DFT results

| crystal | symmetry | case | method | remark | reciprocal of the direction-averaged inverse hole effective mass [m0] |
|---|---|---|---|---|---|
| Ba5Sb2OTe | P4/mmm | - | r2SCAN | - | 0.282 |
| Al5Ga3N8 | C222 | uniaxially strained by +1.5% along [100], zero transverse strain | TASK | - | 0.739 |
| BaSr2Mg3O6 | C2 | +4.5% [100]/[010] shear strain | r2SCAN+D3(BJ)-ATM+SOC | - | 2.930 |
| C6H6N4O2 | P-1 | +2% biaxial (100) strain at constant perpendicular cell length | HSE06+D3(BJ) | doubtful | 5.485 |